Computed values

| compound | symmetry | system | method | electronic density of states near the Fermi level (within about 0.2 eV) [states/eV per atom] | mean Fermi velocity ⟨vF⟩ [10⁵ m/s] | spin polarisation in the vicinity of the Fermi level [%] | maximum spin magnetic moment on a single atom [μ_B] | strain-induced change in total energy [meV atom⁻¹] | mean in-plane stress (negative in compression) [GPa] | measured |
|---|---|---|---|---|---|---|---|---|---|---|
| half-Heusler NiMnSb | F-43m | (001) plane strained biaxially by +2.25% | PBEsol | 0.250 | 7.998 | 94.87 | 3.641 | 9.480 | 4.089 | unstrained NiMnSb (half-Heusler, F-43m): ordered moment = 3.85 μB (for Mn, spin moment only, XMCD sum rules) |